r2SCAN+D3(BJ) run on V3S3SeTe2 (Cm) finished: density = 5.166 g/cc, mean nearest-neighbour distance = 2.442 angstrom, unit cell dimension a = 5.757 angstrom, b-axis lattice constant = 9.952 angstrom, unit-cell edge length c = 6.744 angstrom, lattice parameter β (conventional cell) = 104.0 degrees